Relaxed structures from a DFT study of an adlayer of AlF on Al-terminated Ni2Al3(10-11)

They can include metastable forms and reference structures, such as a clean host or a free molecule. Learned potentials proposed many of the starting structures, and made any amorphous part.

A slab (Al61FNi30), relaxed in rev-vdW-DF2 with the first 50 atoms held:
92
Lattice="11.7163 0 0 -5.5533 10.3166 0 0 0 25" pbc="T T F"
Al 5.361 1.13 6
Al 1.908 3.193 6
Al -1.546 5.256 6
Al 6.716 7.32 6
Al 3.262 9.383 6
Al 2.685 0.572 6.107
Al 8.154 1.882 6.054
Al -0.769 2.635 6.107
Al 4.7 3.946 6.054
Al 7.493 4.698 6.107
Al 1.246 6.009 6.054
Al 4.039 6.762 6.107
Al -2.208 8.072 6.054
Al 0.585 8.825 6.107
Al 6.055 10.136 6.054
Ni 9.837 0.777 7.418
Ni 6.383 2.841 7.418
Ni 2.929 4.904 7.418
Ni -0.524 6.967 7.418
Ni -3.978 9.031 7.418
Ni 7.162 0.221 7.528
Ni 3.708 2.284 7.528
Ni 0.254 4.348 7.528
Ni -3.2 6.411 7.528
Ni 5.063 8.474 7.528
Al 2.598 0.427 8.839
Al -0.856 2.49 8.839
Al 7.407 4.553 8.839
Al 3.953 6.617 8.839
Al 0.499 8.68 8.839
Al 5.391 1.179 8.892
Al 8.184 1.932 8.946
Al 1.937 3.243 8.892
Al 4.73 3.995 8.946
Al -1.517 5.306 8.892
Al 1.276 6.059 8.946
Al 6.746 7.369 8.892
Al -2.178 8.122 8.946
Al 3.292 9.433 8.892
Al 6.085 10.185 8.946
Ni 7.074 0.074 10.257
Ni 3.62 2.138 10.257
Ni 0.166 4.201 10.257
Ni -3.287 6.264 10.257
Ni 4.975 8.328 10.257
Ni 0.945 1.582 10.366
Ni 9.207 3.645 10.366
Ni 5.753 5.708 10.366
Ni 2.299 7.771 10.366
Ni -1.155 9.835 10.366
Al 8.092 1.804 11.637
Al 1.207 5.917 11.637
Al -2.261 7.986 11.636
Al 6.005 10.048 11.636
Al -0.849 2.504 11.698
Al 4.639 3.842 11.69
Al 7.419 4.573 11.705
Al 3.964 6.637 11.705
Al 0.508 8.693 11.698
Al 2.63 0.481 11.758
Al 5.415 1.21 11.804
Al 1.953 3.278 11.804
Al -1.487 5.347 11.759
Al 6.767 7.404 11.765
Al 3.314 9.478 11.759
Ni 0.832 1.389 13.156
Ni 6.431 2.941 13.225
Ni 9.114 3.464 13.184
Ni 2.995 4.993 13.225
Ni 5.65 5.535 13.196
Ni 2.184 7.604 13.183
Ni -1.271 9.645 13.156
Ni 9.868 0.865 13.257
Ni -0.462 7.036 13.257
Ni -3.941 9.094 13.258
Al 7.968 1.639 14.415
Al -0.709 2.683 14.447
Al 1.12 5.73 14.415
Al -2.352 7.804 14.415
Al 0.599 8.901 14.447
Al 5.886 9.881 14.415
Al 7.536 4.742 14.469
Al -1.539 5.231 14.453
Al 4.058 6.82 14.468
Al 6.703 7.297 14.468
Al 3.235 9.378 14.453
Al 2.639 0.495 14.595
Al 5.33 1.125 14.557
Al 1.918 3.163 14.557
Al 4.628 3.825 14.601
Al 3.626 2.147 16.348
F 3.633 2.158 18.024

A slab (Al61FNi30), relaxed in rev-vdW-DF2 with the first 50 atoms held:
92
Lattice="11.7163 0 0 -5.5533 10.3166 0 0 0 25" pbc="T T F"
Al 5.361 1.13 6
Al 1.908 3.193 6
Al -1.546 5.256 6
Al 6.716 7.32 6
Al 3.262 9.383 6
Al 2.685 0.572 6.107
Al 8.154 1.882 6.054
Al -0.769 2.635 6.107
Al 4.7 3.946 6.054
Al 7.493 4.698 6.107
Al 1.246 6.009 6.054
Al 4.039 6.762 6.107
Al -2.208 8.072 6.054
Al 0.585 8.825 6.107
Al 6.055 10.136 6.054
Ni 9.837 0.777 7.418
Ni 6.383 2.841 7.418
Ni 2.929 4.904 7.418
Ni -0.524 6.967 7.418
Ni -3.978 9.031 7.418
Ni 7.162 0.221 7.528
Ni 3.708 2.284 7.528
Ni 0.254 4.348 7.528
Ni -3.2 6.411 7.528
Ni 5.063 8.474 7.528
Al 2.598 0.427 8.839
Al -0.856 2.49 8.839
Al 7.407 4.553 8.839
Al 3.953 6.617 8.839
Al 0.499 8.68 8.839
Al 5.391 1.179 8.892
Al 8.184 1.932 8.946
Al 1.937 3.243 8.892
Al 4.73 3.995 8.946
Al -1.517 5.306 8.892
Al 1.276 6.059 8.946
Al 6.746 7.369 8.892
Al -2.178 8.122 8.946
Al 3.292 9.433 8.892
Al 6.085 10.185 8.946
Ni 7.074 0.074 10.257
Ni 3.62 2.138 10.257
Ni 0.166 4.201 10.257
Ni -3.287 6.264 10.257
Ni 4.975 8.328 10.257
Ni 0.945 1.582 10.366
Ni 9.207 3.645 10.366
Ni 5.753 5.708 10.366
Ni 2.299 7.771 10.366
Ni -1.155 9.835 10.366
Al 8.105 1.799 11.648
Al 4.65 3.863 11.648
Al 1.186 5.951 11.641
Al 6.032 10.056 11.641
Al -0.835 2.495 11.706
Al 7.426 4.585 11.731
Al 3.947 6.637 11.706
Al -2.279 7.953 11.68
Al 2.619 0.501 11.765
Al 5.413 1.216 11.778
Al 1.949 3.309 11.763
Al -1.48 5.33 11.758
Al 6.75 7.413 11.758
Al 0.554 8.733 11.765
Al 3.344 9.474 11.763
Ni -1.261 9.656 13.017
Ni 9.104 3.466 13.192
Ni 5.644 5.532 13.192
Ni -0.511 7.054 13.223
Ni -3.908 9.084 13.223
Ni 9.917 0.874 13.264
Ni 0.847 1.373 13.279
Ni 6.423 2.907 13.263
Ni 2.977 5.02 13.264
Ni 2.162 7.587 13.278
Al 8.008 1.638 14.432
Al -0.688 2.803 14.431
Al 4.555 3.701 14.432
Al -1.701 5.357 14.438
Al 0.999 5.662 14.386
Al 4.149 6.913 14.431
Al 6.877 7.231 14.438
Al 5.866 9.753 14.386
Al 5.323 1.066 14.489
Al 1.985 3.128 14.453
Al 7.468 4.657 14.522
Al 3.168 9.421 14.453
Al 2.699 0.465 14.65
Al -2.213 8.063 14.705
Al 0.485 8.787 14.65
Al -1.202 9.756 16.498
F -1.059 9.994 18.152

A slab (Al61FNi30), relaxed in rev-vdW-DF2 with the first 50 atoms held:
92
Lattice="11.7163 0 0 -5.5533 10.3166 0 0 0 25" pbc="T T F"
Al 5.361 1.13 6
Al 1.908 3.193 6
Al -1.546 5.256 6
Al 6.716 7.32 6
Al 3.262 9.383 6
Al 2.685 0.572 6.107
Al 8.154 1.882 6.054
Al -0.769 2.635 6.107
Al 4.7 3.946 6.054
Al 7.493 4.698 6.107
Al 1.246 6.009 6.054
Al 4.039 6.762 6.107
Al -2.208 8.072 6.054
Al 0.585 8.825 6.107
Al 6.055 10.136 6.054
Ni 9.837 0.777 7.418
Ni 6.383 2.841 7.418
Ni 2.929 4.904 7.418
Ni -0.524 6.967 7.418
Ni -3.978 9.031 7.418
Ni 7.162 0.221 7.528
Ni 3.708 2.284 7.528
Ni 0.254 4.348 7.528
Ni -3.2 6.411 7.528
Ni 5.063 8.474 7.528
Al 2.598 0.427 8.839
Al -0.856 2.49 8.839
Al 7.407 4.553 8.839
Al 3.953 6.617 8.839
Al 0.499 8.68 8.839
Al 5.391 1.179 8.892
Al 8.184 1.932 8.946
Al 1.937 3.243 8.892
Al 4.73 3.995 8.946
Al -1.517 5.306 8.892
Al 1.276 6.059 8.946
Al 6.746 7.369 8.892
Al -2.178 8.122 8.946
Al 3.292 9.433 8.892
Al 6.085 10.185 8.946
Ni 7.074 0.074 10.257
Ni 3.62 2.138 10.257
Ni 0.166 4.201 10.257
Ni -3.287 6.264 10.257
Ni 4.975 8.328 10.257
Ni 0.945 1.582 10.366
Ni 9.207 3.645 10.366
Ni 5.753 5.708 10.366
Ni 2.299 7.771 10.366
Ni -1.155 9.835 10.366
Al 8.09 1.816 11.642
Al -2.235 7.984 11.642
Al 2.619 0.445 11.713
Al -0.849 2.517 11.713
Al 4.637 3.84 11.689
Al 7.409 4.564 11.708
Al 1.184 5.903 11.689
Al 3.998 6.692 11.742
Al 0.508 8.687 11.708
Al 6.004 10.05 11.661
Al 5.421 1.212 11.779
Al 1.962 3.284 11.759
Al -1.502 5.348 11.779
Al 6.796 7.409 11.753
Al 3.303 9.495 11.753
Ni 2.989 5.003 13.063
Ni 0.85 1.422 13.195
Ni 9.08 3.451 13.204
Ni 5.641 5.553 13.162
Ni 2.216 7.599 13.162
Ni -1.265 9.631 13.204
Ni 9.881 0.868 13.263
Ni 6.399 2.956 13.316
Ni -0.43 7.036 13.316
Ni -3.919 9.112 13.263
Al 7.935 1.543 14.398
Al 7.567 4.841 14.433
Al 6.591 7.36 14.434
Al -2.403 7.719 14.398
Al 0.676 8.957 14.433
Al 3.357 9.292 14.434
Al 2.704 0.627 14.476
Al 5.257 1.185 14.472
Al -0.73 2.678 14.476
Al 1.94 3.248 14.48
Al -1.448 5.19 14.472
Al 5.946 9.953 14.461
Al 4.59 3.893 14.66
Al 1.253 5.887 14.66
Al 3.964 6.635 14.688
Al 2.949 4.937 16.491
F 2.774 4.643 18.133

A slab (Al61FNi30), relaxed in rev-vdW-DF2 with the first 50 atoms held:
92
Lattice="11.7163 0 0 -5.5533 10.3166 0 0 0 25" pbc="T T F"
Al 5.361 1.13 6
Al 1.908 3.193 6
Al -1.546 5.256 6
Al 6.716 7.32 6
Al 3.262 9.383 6
Al 2.685 0.572 6.107
Al 8.154 1.882 6.054
Al -0.769 2.635 6.107
Al 4.7 3.946 6.054
Al 7.493 4.698 6.107
Al 1.246 6.009 6.054
Al 4.039 6.762 6.107
Al -2.208 8.072 6.054
Al 0.585 8.825 6.107
Al 6.055 10.136 6.054
Ni 9.837 0.777 7.418
Ni 6.383 2.841 7.418
Ni 2.929 4.904 7.418
Ni -0.524 6.967 7.418
Ni -3.978 9.031 7.418
Ni 7.162 0.221 7.528
Ni 3.708 2.284 7.528
Ni 0.254 4.348 7.528
Ni -3.2 6.411 7.528
Ni 5.063 8.474 7.528
Al 2.598 0.427 8.839
Al -0.856 2.49 8.839
Al 7.407 4.553 8.839
Al 3.953 6.617 8.839
Al 0.499 8.68 8.839
Al 5.391 1.179 8.892
Al 8.184 1.932 8.946
Al 1.937 3.243 8.892
Al 4.73 3.995 8.946
Al -1.517 5.306 8.892
Al 1.276 6.059 8.946
Al 6.746 7.369 8.892
Al -2.178 8.122 8.946
Al 3.292 9.433 8.892
Al 6.085 10.185 8.946
Ni 7.074 0.074 10.257
Ni 3.62 2.138 10.257
Ni 0.166 4.201 10.257
Ni -3.287 6.264 10.257
Ni 4.975 8.328 10.257
Ni 0.945 1.582 10.366
Ni 9.207 3.645 10.366
Ni 5.753 5.708 10.366
Ni 2.299 7.771 10.366
Ni -1.155 9.835 10.366
Al 8.131 1.795 11.643
Al 4.663 3.857 11.642
Al 1.186 5.934 11.642
Al -2.273 8.01 11.643
Al 1.972 3.301 11.72
Al 7.431 4.576 11.713
Al 3.969 6.643 11.702
Al 0.507 8.712 11.713
Al 6 10.043 11.664
Al 2.627 0.483 11.773
Al 5.438 1.217 11.759
Al -0.819 2.542 11.773
Al -1.506 5.365 11.759
Al 6.772 7.406 11.757
Al 3.311 9.474 11.757
Ni 0.815 1.364 13.2
Ni 6.451 2.924 13.249
Ni 9.111 3.456 13.222
Ni 2.992 5.009 13.239
Ni 5.645 5.508 13.195
Ni -0.483 7.066 13.249
Ni 2.175 7.582 13.195
Ni -1.275 9.661 13.222
Ni 9.896 0.834 13.265
Ni -3.956 9.109 13.265
Al 7.994 1.602 14.416
Al 1.902 3.184 14.376
Al 4.534 3.664 14.411
Al 1.078 5.729 14.411
Al 4.099 6.861 14.445
Al 6.72 7.275 14.437
Al -2.378 7.798 14.416
Al 3.22 9.365 14.437
Al 5.326 1.136 14.452
Al 7.545 4.754 14.465
Al -1.524 5.228 14.452
Al 0.61 8.897 14.465
Al 2.69 0.564 14.635
Al -0.778 2.636 14.635
Al 5.863 9.814 14.555
Al 0.874 1.464 16.407
F 6.068 10.158 16.359

A slab (Al61FNi30), relaxed in rev-vdW-DF2 with the first 50 atoms held:
92
Lattice="11.7163 0 0 -5.5533 10.3166 0 0 0 25" pbc="T T F"
Al 5.361 1.13 6
Al 1.908 3.193 6
Al -1.546 5.256 6
Al 6.716 7.32 6
Al 3.262 9.383 6
Al 2.685 0.572 6.107
Al 8.154 1.882 6.054
Al -0.769 2.635 6.107
Al 4.7 3.946 6.054
Al 7.493 4.698 6.107
Al 1.246 6.009 6.054
Al 4.039 6.762 6.107
Al -2.208 8.072 6.054
Al 0.585 8.825 6.107
Al 6.055 10.136 6.054
Ni 9.837 0.777 7.418
Ni 6.383 2.841 7.418
Ni 2.929 4.904 7.418
Ni -0.524 6.967 7.418
Ni -3.978 9.031 7.418
Ni 7.162 0.221 7.528
Ni 3.708 2.284 7.528
Ni 0.254 4.348 7.528
Ni -3.2 6.411 7.528
Ni 5.063 8.474 7.528
Al 2.598 0.427 8.839
Al -0.856 2.49 8.839
Al 7.407 4.553 8.839
Al 3.953 6.617 8.839
Al 0.499 8.68 8.839
Al 5.391 1.179 8.892
Al 8.184 1.932 8.946
Al 1.937 3.243 8.892
Al 4.73 3.995 8.946
Al -1.517 5.306 8.892
Al 1.276 6.059 8.946
Al 6.746 7.369 8.892
Al -2.178 8.122 8.946
Al 3.292 9.433 8.892
Al 6.085 10.185 8.946
Ni 7.074 0.074 10.257
Ni 3.62 2.138 10.257
Ni 0.166 4.201 10.257
Ni -3.287 6.264 10.257
Ni 4.975 8.328 10.257
Ni 0.945 1.582 10.366
Ni 9.207 3.645 10.366
Ni 5.753 5.708 10.366
Ni 2.299 7.771 10.366
Ni -1.155 9.835 10.366
Al 8.108 1.8 11.636
Al 4.636 3.866 11.641
Al 6.017 10.05 11.645
Al 2.619 0.455 11.73
Al -0.839 2.518 11.715
Al 7.42 4.577 11.707
Al 1.18 5.926 11.681
Al 3.961 6.641 11.713
Al -2.251 7.968 11.688
Al 0.519 8.709 11.736
Al 5.415 1.227 11.756
Al 1.96 3.285 11.768
Al -1.487 5.357 11.752
Al 6.765 7.41 11.763
Al 3.328 9.477 11.755
Ni 0.838 1.4 13.2
Ni 9.08 3.45 13.203
Ni 5.634 5.523 13.162
Ni 2.21 7.596 13.186
Ni -1.261 9.658 13.183
Ni 9.912 0.873 13.264
Ni 6.426 2.937 13.255
Ni 2.942 5.001 13.297
Ni -0.456 7.062 13.273
Ni -3.913 9.089 13.275
Al 5.299 1.152 14.446
Al 7.95 1.541 14.383
Al 4.537 3.71 14.417
Al -1.588 5.278 14.421
Al 3.324 9.347 14.442
Al 5.926 9.872 14.425
Al 2.704 0.6 14.505
Al -0.725 2.747 14.464
Al 1.886 3.179 14.462
Al 7.515 4.769 14.462
Al 4.085 6.805 14.469
Al 6.717 7.279 14.455
Al 0.688 8.973 14.519
Al 1.129 5.823 14.6
Al -2.344 7.877 14.615
F 0.88 6.183 16.416
Al -0.401 7.598 16.406

A slab (Al63F3Ni30), relaxed in rev-vdW-DF2 with the first 50 atoms held:
96
Lattice="11.7163 0 0 -5.5533 10.3166 0 0 0 25" pbc="T T F"
Al 5.361 1.13 6
Al 1.908 3.193 6
Al -1.546 5.256 6
Al 6.716 7.32 6
Al 3.262 9.383 6
Al 2.685 0.572 6.107
Al 8.154 1.882 6.054
Al -0.769 2.635 6.107
Al 4.7 3.946 6.054
Al 7.493 4.698 6.107
Al 1.246 6.009 6.054
Al 4.039 6.762 6.107
Al -2.208 8.072 6.054
Al 0.585 8.825 6.107
Al 6.055 10.136 6.054
Ni 9.837 0.777 7.418
Ni 6.383 2.841 7.418
Ni 2.929 4.904 7.418
Ni -0.524 6.967 7.418
Ni -3.978 9.031 7.418
Ni 7.162 0.221 7.528
Ni 3.708 2.284 7.528
Ni 0.254 4.348 7.528
Ni -3.2 6.411 7.528
Ni 5.063 8.474 7.528
Al 2.598 0.427 8.839
Al -0.856 2.49 8.839
Al 7.407 4.553 8.839
Al 3.953 6.617 8.839
Al 0.499 8.68 8.839
Al 5.391 1.179 8.892
Al 8.184 1.932 8.946
Al 1.937 3.243 8.892
Al 4.73 3.995 8.946
Al -1.517 5.306 8.892
Al 1.276 6.059 8.946
Al 6.746 7.369 8.892
Al -2.178 8.122 8.946
Al 3.292 9.433 8.892
Al 6.085 10.185 8.946
Ni 7.074 0.074 10.257
Ni 3.62 2.138 10.257
Ni 0.166 4.201 10.257
Ni -3.287 6.264 10.257
Ni 4.975 8.328 10.257
Ni 0.945 1.582 10.366
Ni 9.207 3.645 10.366
Ni 5.753 5.708 10.366
Ni 2.299 7.771 10.366
Ni -1.155 9.835 10.366
Al 8.11 1.797 11.635
Al 4.662 3.862 11.65
Al 6.004 10.059 11.616
Al 2.623 0.493 11.727
Al -0.829 2.511 11.71
Al 1.964 3.306 11.746
Al 7.439 4.599 11.749
Al 1.172 5.933 11.698
Al 3.958 6.631 11.704
Al -2.274 7.967 11.665
Al 0.52 8.684 11.742
Al 5.424 1.222 11.761
Al -1.493 5.355 11.788
Al 6.75 7.415 11.757
Al 3.331 9.468 11.76
Ni -1.257 9.675 13.036
Ni -3.966 9.141 13.116
Ni 0.85 1.39 13.2
Ni 9.109 3.445 13.16
Ni 5.671 5.526 13.188
Ni 2.206 7.6 13.215
Ni 9.907 0.857 13.253
Ni 6.437 2.91 13.263
Ni 2.982 5 13.281
Ni -0.496 7.043 13.398
Al 7.998 1.602 14.419
Al 1.934 3.14 14.417
Al 4.564 3.717 14.444
Al 4.13 6.85 14.45
Al 3.251 9.381 14.448
Al 5.912 9.826 14.393
Al 5.285 1.127 14.476
Al -0.707 2.673 14.469
Al -1.55 5.163 14.506
Al 6.785 7.283 14.471
Al -2.41 8.121 14.54
Al 0.58 8.936 14.55
Al 2.671 0.492 14.6
Al 7.489 4.624 14.584
Al 1.193 5.775 14.579
Al -0.617 7.094 16.182
F 1.008 6.199 16.396
Al -3.147 6.276 16.425
Al -1.241 9.774 16.51
F 7.893 6.314 17.957
F -1.16 10.164 18.135

A slab (Al63F3Ni30), relaxed in rev-vdW-DF2 with the first 50 atoms held:
96
Lattice="11.7163 0 0 -5.5533 10.3166 0 0 0 25" pbc="T T F"
Al 5.361 1.13 6
Al 1.908 3.193 6
Al -1.546 5.256 6
Al 6.716 7.32 6
Al 3.262 9.383 6
Al 2.685 0.572 6.107
Al 8.154 1.882 6.054
Al -0.769 2.635 6.107
Al 4.7 3.946 6.054
Al 7.493 4.698 6.107
Al 1.246 6.009 6.054
Al 4.039 6.762 6.107
Al -2.208 8.072 6.054
Al 0.585 8.825 6.107
Al 6.055 10.136 6.054
Ni 9.837 0.777 7.418
Ni 6.383 2.841 7.418
Ni 2.929 4.904 7.418
Ni -0.524 6.967 7.418
Ni -3.978 9.031 7.418
Ni 7.162 0.221 7.528
Ni 3.708 2.284 7.528
Ni 0.254 4.348 7.528
Ni -3.2 6.411 7.528
Ni 5.063 8.474 7.528
Al 2.598 0.427 8.839
Al -0.856 2.49 8.839
Al 7.407 4.553 8.839
Al 3.953 6.617 8.839
Al 0.499 8.68 8.839
Al 5.391 1.179 8.892
Al 8.184 1.932 8.946
Al 1.937 3.243 8.892
Al 4.73 3.995 8.946
Al -1.517 5.306 8.892
Al 1.276 6.059 8.946
Al 6.746 7.369 8.892
Al -2.178 8.122 8.946
Al 3.292 9.433 8.892
Al 6.085 10.185 8.946
Ni 7.074 0.074 10.257
Ni 3.62 2.138 10.257
Ni 0.166 4.201 10.257
Ni -3.287 6.264 10.257
Ni 4.975 8.328 10.257
Ni 0.945 1.582 10.366
Ni 9.207 3.645 10.366
Ni 5.753 5.708 10.366
Ni 2.299 7.771 10.366
Ni -1.155 9.835 10.366
Al 8.115 1.815 11.639
Al -2.254 8.001 11.643
Al 4.64 3.844 11.689
Al 7.417 4.563 11.705
Al 1.192 5.902 11.689
Al 3.981 6.665 11.733
Al 6.793 7.401 11.75
Al 0.493 8.689 11.698
Al 3.297 9.491 11.74
Al 5.992 10.03 11.683
Al 2.65 0.472 11.755
Al 5.449 1.217 11.754
Al -0.833 2.555 11.751
Al 1.96 3.292 11.762
Al -1.51 5.367 11.776
Ni 0.858 1.419 13.079
Ni 2.994 4.977 13.13
Ni 2.202 7.619 13.149
Ni 9.884 0.852 13.209
Ni 9.101 3.455 13.239
Ni 5.645 5.554 13.174
Ni -3.949 9.117 13.231
Ni -1.273 9.636 13.234
Ni 6.441 2.956 13.282
Ni -0.448 7.057 13.287
Al 5.214 1.218 14.419
Al 7.944 1.523 14.389
Al 7.583 4.878 14.425
Al 6.551 7.416 14.414
Al -2.435 7.707 14.388
Al 0.686 8.981 14.423
Al 3.395 9.303 14.406
Al 2.027 3.137 14.5
Al -1.411 5.178 14.482
Al 2.649 0.484 14.632
Al -0.764 2.561 14.582
Al 4.657 3.857 14.641
Al 1.226 5.875 14.581
Al 3.964 6.694 14.631
Al 5.983 10.063 14.633
Al 0.892 1.39 16.368
Al 3.039 4.973 16.382
Al 0.467 4.067 16.764
F -0.863 4.868 17.421
F 0.592 2.485 17.8
F 1.912 4.699 17.802

A slab (Al63F3Ni30), relaxed in rev-vdW-DF2 with the first 50 atoms held:
96
Lattice="11.7163 0 0 -5.5533 10.3166 0 0 0 25" pbc="T T F"
Al 5.361 1.13 6
Al 1.908 3.193 6
Al -1.546 5.256 6
Al 6.716 7.32 6
Al 3.262 9.383 6
Al 2.685 0.572 6.107
Al 8.154 1.882 6.054
Al -0.769 2.635 6.107
Al 4.7 3.946 6.054
Al 7.493 4.698 6.107
Al 1.246 6.009 6.054
Al 4.039 6.762 6.107
Al -2.208 8.072 6.054
Al 0.585 8.825 6.107
Al 6.055 10.136 6.054
Ni 9.837 0.777 7.418
Ni 6.383 2.841 7.418
Ni 2.929 4.904 7.418
Ni -0.524 6.967 7.418
Ni -3.978 9.031 7.418
Ni 7.162 0.221 7.528
Ni 3.708 2.284 7.528
Ni 0.254 4.348 7.528
Ni -3.2 6.411 7.528
Ni 5.063 8.474 7.528
Al 2.598 0.427 8.839
Al -0.856 2.49 8.839
Al 7.407 4.553 8.839
Al 3.953 6.617 8.839
Al 0.499 8.68 8.839
Al 5.391 1.179 8.892
Al 8.184 1.932 8.946
Al 1.937 3.243 8.892
Al 4.73 3.995 8.946
Al -1.517 5.306 8.892
Al 1.276 6.059 8.946
Al 6.746 7.369 8.892
Al -2.178 8.122 8.946
Al 3.292 9.433 8.892
Al 6.085 10.185 8.946
Ni 7.074 0.074 10.257
Ni 3.62 2.138 10.257
Ni 0.166 4.201 10.257
Ni -3.287 6.264 10.257
Ni 4.975 8.328 10.257
Ni 0.945 1.582 10.366
Ni 9.207 3.645 10.366
Ni 5.753 5.708 10.366
Ni 2.299 7.771 10.366
Ni -1.155 9.835 10.366
Al 8.111 1.784 11.635
Al 4.646 3.869 11.64
Al 2.615 0.457 11.679
Al 5.417 1.237 11.743
Al -0.841 2.513 11.694
Al 7.43 4.586 11.72
Al 1.172 5.928 11.677
Al 3.974 6.66 11.748
Al -2.252 7.974 11.661
Al 5.988 10.036 11.662
Al 1.965 3.291 11.75
Al -1.499 5.35 11.782
Al 6.77 7.405 11.805
Al 0.521 8.698 11.754
Al 3.314 9.458 11.796
Ni 0.839 1.413 13.14
Ni 9.094 3.458 13.144
Ni -1.24 9.692 13.133
Ni 9.907 0.857 13.223
Ni 5.664 5.523 13.154
Ni 2.199 7.583 13.168
Ni -3.941 9.161 13.16
Ni 6.444 2.912 13.255
Ni 2.964 4.976 13.274
Ni -0.493 7.032 13.307
Al 2.724 0.642 14.433
Al 5.38 1.103 14.433
Al 8.036 1.612 14.423
Al 1.859 3.179 14.432
Al 4.548 3.682 14.416
Al -0.743 2.675 14.452
Al 7.5 4.688 14.518
Al -1.554 5.195 14.495
Al -2.362 8.046 14.492
Al 3.263 9.347 14.527
Al 6.003 10.004 14.546
Al 1.173 5.802 14.568
Al 4.038 6.697 14.56
Al 6.759 7.303 14.577
Al 0.594 8.849 14.599
Al -0.541 7.171 16.295
Al 5.036 8.329 16.334
F 0.997 6.08 16.397
Al -3.101 6.323 16.419
F 8.024 6.132 17.974
F 4.938 8.479 17.993

A slab (Al63F3Ni30), relaxed in rev-vdW-DF2 with the first 50 atoms held:
96
Lattice="11.7163 0 0 -5.5533 10.3166 0 0 0 25" pbc="T T F"
Al 5.361 1.13 6
Al 1.908 3.193 6
Al -1.546 5.256 6
Al 6.716 7.32 6
Al 3.262 9.383 6
Al 2.685 0.572 6.107
Al 8.154 1.882 6.054
Al -0.769 2.635 6.107
Al 4.7 3.946 6.054
Al 7.493 4.698 6.107
Al 1.246 6.009 6.054
Al 4.039 6.762 6.107
Al -2.208 8.072 6.054
Al 0.585 8.825 6.107
Al 6.055 10.136 6.054
Ni 9.837 0.777 7.418
Ni 6.383 2.841 7.418
Ni 2.929 4.904 7.418
Ni -0.524 6.967 7.418
Ni -3.978 9.031 7.418
Ni 7.162 0.221 7.528
Ni 3.708 2.284 7.528
Ni 0.254 4.348 7.528
Ni -3.2 6.411 7.528
Ni 5.063 8.474 7.528
Al 2.598 0.427 8.839
Al -0.856 2.49 8.839
Al 7.407 4.553 8.839
Al 3.953 6.617 8.839
Al 0.499 8.68 8.839
Al 5.391 1.179 8.892
Al 8.184 1.932 8.946
Al 1.937 3.243 8.892
Al 4.73 3.995 8.946
Al -1.517 5.306 8.892
Al 1.276 6.059 8.946
Al 6.746 7.369 8.892
Al -2.178 8.122 8.946
Al 3.292 9.433 8.892
Al 6.085 10.185 8.946
Ni 7.074 0.074 10.257
Ni 3.62 2.138 10.257
Ni 0.166 4.201 10.257
Ni -3.287 6.264 10.257
Ni 4.975 8.328 10.257
Ni 0.945 1.582 10.366
Ni 9.207 3.645 10.366
Ni 5.753 5.708 10.366
Ni 2.299 7.771 10.366
Ni -1.155 9.835 10.366
Al 8.093 1.796 11.638
Al 6.003 10.046 11.615
Al 2.629 0.486 11.729
Al -0.848 2.499 11.685
Al 4.636 3.854 11.699
Al 7.436 4.599 11.732
Al 1.18 5.925 11.678
Al 3.959 6.63 11.697
Al -2.251 7.973 11.665
Al 3.327 9.469 11.749
Al 5.413 1.228 11.781
Al 1.959 3.289 11.782
Al -1.492 5.349 11.781
Al 6.765 7.407 11.779
Al 0.52 8.703 11.759
Ni 0.825 1.388 13.117
Ni 9.118 3.453 13.133
Ni -1.261 9.689 13.12
Ni 9.873 0.852 13.249
Ni 6.429 2.946 13.228
Ni 2.988 5.005 13.24
Ni 5.68 5.54 13.187
Ni 2.202 7.602 13.184
Ni -3.951 9.134 13.176
Ni -0.466 7.018 13.309
Al 7.991 1.665 14.427
Al -0.717 2.649 14.434
Al 4.114 6.855 14.438
Al 3.193 9.396 14.43
Al 5.888 9.842 14.392
Al 5.335 1.138 14.518
Al 1.883 3.174 14.496
Al 7.532 4.654 14.55
Al -1.506 5.167 14.495
Al 6.785 7.289 14.512
Al -2.337 8.028 14.504
Al 2.62 0.525 14.556
Al 4.632 3.861 14.615
Al 1.222 5.797 14.577
Al 0.543 8.872 14.6
Al 3.611 2.169 16.328
Al -0.518 7.154 16.295
F 1.041 6.105 16.404
Al -3.055 6.292 16.42
F 3.569 2.141 17.997
F 7.983 6.241 17.951
